Calculated properties

Compound  Symmetry  Case  experimental value  Functional  Theoretical band gap E_g [eV]
C3HSe  Cmcm  start: r²SCAN  -  GW (G0W0 from r2SCAN)  2.86
K₂Ge₃O₇  #15  -  -  r2SCAN+rVV10  3.16
KNaPdTe₂  #36  -  -  r²SCAN  0.92
TiPN₃  #9  -  -  DD-r2SCANH  3.74
Cs₃AuSn₄  #59  -  -  r²SCAN  0.88
RbLa₂CuTeS₃  #63  -  -  r²SCAN  1.62
K₂Be(CO₃)₂  #5  -  -  r²SCAN  5.18
beta-plumbic oxide  -  -  optical gap 1.7 eV (β)  HSE06  0.00